DFT results

With GGA-PBEsol, we obtain for SrTiO3 (perovskite) ((110) film at -2% biaxial strain, space group Imm2, pseudocubic axes a ≤ b) (remark: the same calculation in r2SCAN+rVV10 missed its lab check; functionals disagree on whether it's polar; the cell is polar, so this may be a frozen ferroelectric's response; r2SCAN+rVV10 missed a lab check of how strain shifts anatase's soft mode; omits the quantum motion that keeps real SrTiO3 non-polar) a soft-mode frequency along a of 52 cm-1, a soft-mode frequency along b of 52 cm-1, a soft-mode frequency along c of 133 cm-1, a soft-mode share of the ionic permittivity along a of 0.37, a soft-mode share of the ionic permittivity along b of 0.35 and a soft-mode share of the ionic permittivity along c of 0.85.
With r²SCAN+rVV10, we obtain for anatase TiO2 co-doped with 1 Sc and 1 P on Ti sites per 8 formula units (lowest arrangement found, stress-free, space group Cm, the ideal anatase cell's axes a ≤ b) (remark: this method missed its lab check) a soft-mode frequency along a of 254 cm-1, a soft-mode frequency along b of 295 cm-1, a soft-mode frequency along c of 231 cm-1, a soft-mode share of the ionic permittivity along a of 0.25, a soft-mode share of the ionic permittivity along b of 0.35 and a soft-mode share of the ionic permittivity along c of 0.18.
Calculations on rutile TiO2 with 1 Mg for Ti and 1 O vacancy in 8 formula units (lowest arrangement found, (101) film clamped to the lattice of IrO2, space group P1, the ideal rutile cell's axes) with LDA (remark: the same calculation in r2SCAN+rVV10 missed its lab check; for one orientation of the dopants; the cell is polar, so this may be a frozen ferroelectric's response; r2SCAN+rVV10 missed a lab check of how strain shifts anatase's soft mode; undoped rutile TiO2 comes out much too soft) yield a soft-mode frequency along a of 92 cm-1, a soft-mode frequency along b of 124 cm-1, a soft-mode frequency along c of 131 cm-1, a soft-mode share of the ionic permittivity along a of 0.14, a soft-mode share of the ionic permittivity along b of 0.14 and a soft-mode share of the ionic permittivity along c of 0.50.
With GGA-PBEsol, we obtain for perovskite SrHfO3:Mg (1 Mg_Sr per 8 f.u.) (stress-free, space group Pm, pseudocubic axes a ≤ b ≤ c) (remark: the same calculation in r2SCAN+rVV10 missed its lab check) a soft-mode frequency along a of 90 cm-1, a soft-mode frequency along b of 187 cm-1, a soft-mode frequency along c of 183 cm-1, a soft-mode share of the ionic permittivity along a of 0.12, a soft-mode share of the ionic permittivity along b of 0.25 and a soft-mode share of the ionic permittivity along c of 0.15.
With LDA, we obtain for perovskite TbScO3 (stress-free, space group Pnma, pseudocubic axes a ≤ b ≤ c) (remark: the same calculation in r2SCAN+rVV10 missed its lab check) a soft-mode frequency along a of 131 cm-1, a soft-mode frequency along b of 174 cm-1, a soft-mode frequency along c of 174 cm-1, a soft-mode share of the ionic permittivity along a of 0.62, a soft-mode share of the ionic permittivity along b of 0.28 and a soft-mode share of the ionic permittivity along c of 0.28.
Calculations on perovskite CaTiO3:Sn (4 Sn_Ti per 8 f.u.) (one quasi-random cell, stress-free, space group P1, pseudocubic axes a ≤ b ≤ c) with LDA (remark: the same calculation in r2SCAN+rVV10 missed its lab check; the cell is polar, so this may be a frozen ferroelectric's response) yield a soft-mode frequency along a of 112 cm-1, a soft-mode frequency along b of 145 cm-1, a soft-mode frequency along c of 134 cm-1, a soft-mode share of the ionic permittivity along a of 0.46, a soft-mode share of the ionic permittivity along b of 0.10 and a soft-mode share of the ionic permittivity along c of 0.19.
Calculations on the 8-formula-unit anatase TiO2 cell containing 2 substitutional Y_Ti and 2 interstitial Li_i (lowest arrangement found, stress-free, space group P-1, the ideal anatase cell's axes a ≤ b) with LDA (remark: the same calculation in r2SCAN+rVV10 missed its lab check; the anatase cell is partly reconstructed) yield a soft-mode frequency along a of 93 cm-1, a soft-mode frequency along b of 233 cm-1, a soft-mode frequency along c of 145 cm-1, a soft-mode share of the ionic permittivity along a of 0.37, a soft-mode share of the ionic permittivity along b of 0.32 and a soft-mode share of the ionic permittivity along c of 0.21.
With r²SCAN+rVV10, we obtain for (Al, H) co-doped rutile TiO2 (1 Ti-site Al and 1 interstitial H in 8 f.u.) (lowest arrangement found, stress-free, space group P1, the ideal rutile cell's axes a ≤ b) (remark: this method missed its lab check; undoped rutile TiO2 comes out much too soft) a soft-mode frequency along a of 128 cm-1, a soft-mode frequency along b of 102 cm-1, a soft-mode frequency along c of 109 cm-1, a soft-mode share of the ionic permittivity along a of 0.16, a soft-mode share of the ionic permittivity along b of 0.22 and a soft-mode share of the ionic permittivity along c of 0.25.
With LDA, we obtain for CaHfO3 (perovskite) ((110) film at -2% biaxial strain, space group Pnma, pseudocubic axes a ≤ b) (remark: the same calculation in r2SCAN+rVV10 missed its lab check; r2SCAN+rVV10 missed a lab check of how strain shifts anatase's soft mode) a soft-mode frequency along a of 172 cm-1, a soft-mode frequency along b of 172 cm-1, a soft-mode frequency along c of 89 cm-1, a soft-mode share of the ionic permittivity along a of 0.10, a soft-mode share of the ionic permittivity along b of 0.10 and a soft-mode share of the ionic permittivity along c of 0.13.
Calculations on Hf-alloyed RP Sr3Ti2O7 (1 Ti → Hf per 2 f.u.) (stress-free, space group C2, the ideal Ruddlesden-Popper cell's axes a ≤ b) with LDA (remark: the same calculation in r2SCAN+rVV10 missed its lab check; the cell is polar, so this may be a frozen ferroelectric's response; its symmetry isn't settled) yield a soft-mode frequency along a of 76 cm-1, a soft-mode frequency along b of 78 cm-1, a soft-mode frequency along c of 219 cm-1, a soft-mode share of the ionic permittivity along a of 0.14, a soft-mode share of the ionic permittivity along b of 0.18 and a soft-mode share of the ionic permittivity along c of 0.26.
Calculations on perovskite SrTiO3 with 4 La for Sr and 4 Sc for Ti in 8 formula units (one quasi-random cell, stress-free, space group P1, pseudocubic axes a ≤ b ≤ c) with GGA-PBEsol (remark: the same calculation in r2SCAN+rVV10 missed its lab check; the cell is polar, so this may be a frozen ferroelectric's response; omits the quantum motion that keeps real SrTiO3 non-polar) yield a soft-mode frequency along a of 153 cm-1, a soft-mode frequency along b of 147 cm-1, a soft-mode frequency along c of 145 cm-1, a soft-mode share of the ionic permittivity along a of 0.11, a soft-mode share of the ionic permittivity along b of 0.23 and a soft-mode share of the ionic permittivity along c of 0.23.
Calculations on perovskite SrTiO3:Ba (3 Ba_Sr per 8 f.u.) (one quasi-random cell, stress-free, space group Cm, pseudocubic axes a ≤ b ≤ c) with GGA-PBEsol (remark: the same calculation in r2SCAN+rVV10 missed its lab check; the cell is polar, so this may be a frozen ferroelectric's response; omits the quantum motion that keeps real SrTiO3 non-polar) yield a soft-mode frequency along a of 91 cm-1, a soft-mode frequency along b of 93 cm-1, a soft-mode frequency along c of 93 cm-1, a soft-mode share of the ionic permittivity along a of 0.22, a soft-mode share of the ionic permittivity along b of 0.13 and a soft-mode share of the ionic permittivity along c of 0.13.
With GGA-PBEsol, we obtain for SrTiO3 perovskite with 1 Zn on Ti sites and 1 oxygen vacancy per 4 f.u. (lowest arrangement found, stress-free, space group Cm, pseudocubic axes a ≤ b ≤ c) (remark: the same calculation in r2SCAN+rVV10 missed its lab check; the cell is polar, so this may be a frozen ferroelectric's response; omits the quantum motion that keeps real SrTiO3 non-polar) a soft-mode frequency along a of 79 cm-1, a soft-mode frequency along b of 70 cm-1, a soft-mode frequency along c of 79 cm-1, a soft-mode share of the ionic permittivity along a of 0.14, a soft-mode share of the ionic permittivity along b of 0.28 and a soft-mode share of the ionic permittivity along c of 0.15.
With r²SCAN+rVV10, we obtain for anatase TiO2 with 2 Y for Ti and 1 O vacancy in 8 formula units (lowest arrangement found, stress-free, space group P1, the ideal anatase cell's axes a ≤ b) (remark: this method missed its lab check; the anatase cell is probably only metastable; the anatase cell is partly reconstructed) a soft-mode frequency along a of 427 cm-1, a soft-mode frequency along b of 128 cm-1, a soft-mode frequency along c of 254 cm-1, a soft-mode share of the ionic permittivity along a of 0.08, a soft-mode share of the ionic permittivity along b of 0.24 and a soft-mode share of the ionic permittivity along c of 0.09.
With r²SCAN+rVV10, we obtain for perovskite KNbO3 ((001) film at +1% biaxial strain, space group Amm2, pseudocubic axes a ≤ b) (remark: this method missed its lab check; the cell is polar, so this may be a frozen ferroelectric's response; r2SCAN+rVV10 missed a lab check of how strain shifts anatase's soft mode) a soft-mode frequency along a of 250 cm-1, a soft-mode frequency along b of 250 cm-1, a soft-mode frequency along c of 71 cm-1, a soft-mode share of the ionic permittivity along a of 0.31, a soft-mode share of the ionic permittivity along b of 0.31 and a soft-mode share of the ionic permittivity along c of 0.98.
Calculations on a superlattice built from repeated rutile TiO2/SnO2 (100) bilayers (1 and 3 cation planes in turn, stress-free, space group P2, the ideal rutile cell's axes) with GGA-PBEsol (remark: the same calculation in r2SCAN+rVV10 missed its lab check; undoped rutile TiO2 comes out much too soft) yield a soft-mode frequency along a of 233 cm-1, a soft-mode frequency along b of 224 cm-1, a soft-mode frequency along c of 140 cm-1, a soft-mode share of the ionic permittivity along a of 0.58, a soft-mode share of the ionic permittivity along b of 0.41 and a soft-mode share of the ionic permittivity along c of 0.12.
With r²SCAN+rVV10, we obtain for a superlattice built from repeated rutile TiO2/HfO2 (110) bilayers (3 and 1 cation planes in turn, stress-free, space group Pm, the ideal rutile cell's axes a ≤ b) (remark: this method missed its lab check; the rutile cell can't hold a distortion that may lower it; the cell is polar, so this may be a frozen ferroelectric's response; undoped rutile TiO2 comes out much too soft) a soft-mode frequency along a of 151 cm-1, a soft-mode frequency along b of 151 cm-1, a soft-mode frequency along c of 56 cm-1, a soft-mode share of the ionic permittivity along a of 0.63, a soft-mode share of the ionic permittivity along b of 0.63 and a soft-mode share of the ionic permittivity along c of 0.16.
Calculations on a rutile cell of 8 TiO2 formula units with 2 Ti replaced with Dy and 1 O atom removed (lowest arrangement found, stress-free, space group Imm2, the ideal rutile cell's axes a ≤ b) with GGA-PBEsol (remark: the same calculation in r2SCAN+rVV10 missed its lab check; undoped rutile TiO2 comes out much too soft) yield a soft-mode frequency along a of 242 cm-1, a soft-mode frequency along b of 242 cm-1, a soft-mode frequency along c of 109 cm-1, a soft-mode share of the ionic permittivity along a of 0.31, a soft-mode share of the ionic permittivity along b of 0.31 and a soft-mode share of the ionic permittivity along c of 0.29.
Calculations on rutile TiO2 with 4 interstitial H and 1 Ti vacancy in 16 formula units (lowest arrangement found, stress-free, space group C2/m, the ideal rutile cell's axes a ≤ b) with LDA (remark: the same calculation in r2SCAN+rVV10 missed its lab check; functionals disagree on whether it's polar; undoped rutile TiO2 comes out much too soft) yield a soft-mode frequency along a of 160 cm-1, a soft-mode frequency along b of 160 cm-1, a soft-mode frequency along c of 77 cm-1, a soft-mode share of the ionic permittivity along a of 0.31, a soft-mode share of the ionic permittivity along b of 0.31 and a soft-mode share of the ionic permittivity along c of 0.37.
Calculations on (Al, H) co-doped rutile TiO2 (1 Ti-site Al and 1 interstitial H in 8 f.u.) (lowest arrangement found, (110) film clamped to the lattice of SnO2, space group P1, the ideal rutile cell's axes a ≤ b) with GGA-PBEsol (remark: the same calculation in r2SCAN+rVV10 missed its lab check; the cell is polar, so this may be a frozen ferroelectric's response; r2SCAN+rVV10 missed a lab check of how strain shifts anatase's soft mode; undoped rutile TiO2 comes out much too soft) yield a soft-mode frequency along a of 120 cm-1, a soft-mode frequency along b of 55 cm-1, a soft-mode frequency along c of 85 cm-1, a soft-mode share of the ionic permittivity along a of 0.13, a soft-mode share of the ionic permittivity along b of 0.28 and a soft-mode share of the ionic permittivity along c of 0.14.
With GGA-PBEsol, we obtain for anatase TiO2 co-doped with 2 La and 1 Mo on Ti sites per 8 formula units (lowest arrangement found, stress-free, space group P1, the ideal anatase cell's axes a ≤ b) (remark: the same calculation in r2SCAN+rVV10 missed its lab check; the anatase cell is probably only metastable; the anatase cell is partly reconstructed; the cell is polar, so this may be a frozen ferroelectric's response) a soft-mode frequency along a of 45 cm-1, a soft-mode frequency along b of 483 cm-1, a soft-mode frequency along c of 126 cm-1, a soft-mode share of the ionic permittivity along a of 0.12, a soft-mode share of the ionic permittivity along b of 0.11 and a soft-mode share of the ionic permittivity along c of 0.16.
Calculations on BaTiO3 (perovskite) ((111) film at 0% biaxial strain, space group Cm, pseudocubic axes a ≤ b ≤ c) with r²SCAN+rVV10 (remark: this method missed its lab check; functionals give different space groups; the cell is polar, so this may be a frozen ferroelectric's response; r2SCAN+rVV10 missed a lab check of how strain shifts anatase's soft mode) yield a soft-mode frequency along a of 176 cm-1, a soft-mode frequency along b of 176 cm-1, a soft-mode frequency along c of 176 cm-1, a soft-mode share of the ionic permittivity along a of 0.22, a soft-mode share of the ionic permittivity along b of 0.12 and a soft-mode share of the ionic permittivity along c of 0.18.
With LDA, we obtain for Ruddlesden-Popper Sr5Ti4O13 ((001) film at +3% biaxial strain, space group Cmc21, the ideal Ruddlesden-Popper cell's axes a ≤ b) (remark: the same calculation in r2SCAN+rVV10 missed its lab check; the cell is polar, so this may be a frozen ferroelectric's response; r2SCAN+rVV10 missed a lab check of how strain shifts anatase's soft mode) a soft-mode frequency along a of 144 cm-1, a soft-mode frequency along b of 144 cm-1, a soft-mode frequency along c of 170 cm-1, a soft-mode share of the ionic permittivity along a of 0.17, a soft-mode share of the ionic permittivity along b of 0.17 and a soft-mode share of the ionic permittivity along c of 0.10.
With LDA, we obtain for anatase TiO2 with 2 Er for Ti and 1 O vacancy in 12 formula units (lowest arrangement found, stress-free, space group P1, the ideal anatase cell's axes a ≤ b) (remark: the same calculation in r2SCAN+rVV10 missed its lab check) a soft-mode frequency along a of 249 cm-1, a soft-mode frequency along b of 86 cm-1, a soft-mode frequency along c of 370 cm-1, a soft-mode share of the ionic permittivity along a of 0.08, a soft-mode share of the ionic permittivity along b of 0.21 and a soft-mode share of the ionic permittivity along c of 0.12.